- bare (111)-oriented iridium surface, surface Ir atom (bonded to 9 Ir, and to N of the adsorbate; 0.1 Å above the adsorbate-free surface's top heavy atom) beside intact adsorbed aniline, surface concentration Γ = 0.98 nm⁻²: r2SCAN+rVV10 min. Ir-Ir bond distance 2.69 angstrom, length of the longest iridium–iridium bond 2.77 angstrom, substrate–adsorbate bond distance d(Ir–N) 2.20 angstrom